Simulation summary

- the aqueous cleavage of the Ge-H bond of GeH(GeH3)2-H (a cluster model of germanium) by OH⁻, no further explicit waters, etchant at 1 mol/L, direct path with no adduct: r2SCAN-D4/SMD//B3LYP-D4 (remark: this method missed its lab check; with so few waters the separated reactants lie too high, so the etchant seems too reactive) Gibbs energy of the reactant complex relative to the separated reactants (25 °C) 12.7 kJ/mol, Gibbs energy of the intermediate relative to the separated reactants (with the bond broken and a new group on the center, 25 °C) 59.0 kJ/mol, Gibbs energy of the second transition state relative to the separated reactants (H transfer, 25 °C) 53.6 kJ/mol, Gibbs energy of the product complex relative to the separated reactants (25 °C) -1.3 kJ/mol
- orthorhombic Pca2₁ ZrO2 with Ge on 12.5% of cation sites, the dopants ordered in consecutive neighbouring cation planes perpendicular to the polar phase's a axis, fully relaxed (zero stress), Zr28Ge4O64 supercell, single ferroelectric domain, Voigt axes 1 ∥ long lattice vector and 3 ∥ P counted from fluorite: r2SCAN+rVV10 clamped-ion piezoelectric constant e33 0.53 C/m², internal-strain part of the piezoelectric constant e33 -2.06 C/m², clamped-ion elastic constant C33 425 GPa
- bare Mo(110) slab, surface Mo atom (bonded to 10 Mo, and to Si of the adsorbate; 0.1 Å above the adsorbate-free surface's top heavy atom) beside reacted SiHCl3 (split into SiH (on Mo) and 3 × Cl (on Mo)), coverage = 0.89/nm2: r2SCAN ΔSCF on r2SCAN+rVV10 geometries (remark: its lab check passed, but had no case like this; other products may be lower) core-level Mo 3d5/2 binding energy (from the Fermi level, calibrated to one measured line) 227.76 eV, core-level Mo 3d5/2 binding-energy shift (relative to the substrate's own line) -0.13 eV, initial-state part of the Mo 3d5/2 shift (relative to the substrate's own line) -0.02 eV, final-state (screening) part of the Mo 3d5/2 shift (relative to the substrate's own line) -0.11 eV
- amorphous In-Zn oxide (In:Zn = 1:1), O atom (bonded to 3 In and 1 Zn; 2.95 Å from the defect) at an O vacancy holding two H (charge +2; as one H on metal and a hydroxyl; the missing O was bonded to 4 In; nearest metals In at 2.0 Å, In at 2.1 Å, In at 2.4 Å, In at 2.6 Å and In at 3.5 Å): LAK on r2SCAN geometries (remark: such values missed their lab check; a learned potential made the glass) quadrupole coupling C_Q of ¹⁷O 1.05 MHz